Simulation summary

## HCOOH adsorbed on Ir(211) precovered with 1.6 acac per nm², 1.82 nm² cell, acac: acetylacetonate
rev-vdW-DF2 results
remark: the layer rearranges into a lower form than its reference; the search may have missed a lower arrangement of the layer
net Bader charge on the adsorbate: 0.01 e
work function change on adsorption: -0.24 eV
highest harmonic wavenumber of the adsorbate: 3033 cm-1